* tetragonal Bi2 O1 Sr1 Ti2 (P4/mmm): r2SCAN modulus of rigidity (G) 28 GPa, Young's modulus E 74 GPa
* monoclinic sodium ditellurite (C2/c): r2SCAN modulus of rigidity (G) 20 GPa, Young's modulus E 50 GPa
* TbIrSi (Pnma): r2SCAN modulus of rigidity (G) 74 GPa, Young's modulus E 190 GPa
* Y6Bi17MoO36 (P1): r2SCAN modulus of rigidity (G) 26 GPa, Young's modulus E 67 GPa
* tetragonal ordered PbSe$_{0.75}$S$_{0.25}$ (P4/mmm): r2SCAN+rVV10 modulus of rigidity (G) 31 GPa, Young's modulus E 78 GPa
* cubic B1 Sc3 Tl1 (Pm$\bar{3}$m): r2SCAN+rVV10 modulus of rigidity (G) 63 GPa, Young's modulus E 150 GPa
* MoGeSi (I4mm): r2SCAN modulus of rigidity (G) 173 GPa, Young's modulus E 401 GPa
* 3R-Ta2CS2 (R-3m): r2SCAN+D4 modulus of rigidity (G) 44 GPa, Young's modulus E 110 GPa
* rhombohedral Ag8 F48 Re1 V7 (R$\bar{3}$): r2SCAN modulus of rigidity (G) 7 GPa, Young's modulus E 18 GPa
* La3MgAl2 (P4/mmm): r2SCAN modulus of rigidity (G) 24 GPa, Young's modulus E 61 GPa
* cubic Ho1 Pt3 (Pm$\bar{3}$m): r2SCAN modulus of rigidity (G) 80 GPa, Young's modulus E 211 GPa
* G-phase Nb$_{6}$Co$_{16}$Ge$_{7}$: r2SCAN modulus of rigidity (G) 111 GPa, Young's modulus E 283 GPa